ZnGa2SnP4 (space group I-42m) by DD-r2SCANH with spin-orbit coupling → minimum direct energy gap less the fundamental gap with the dielectric-dependent hybrid DD-r²SCANH 0.14 eV
Rb3Sc(BO3)2 (space group Fd-3m) by DFT (r2SCAN) → modulus of rigidity 27 GPa, modulus of elasticity 70 GPa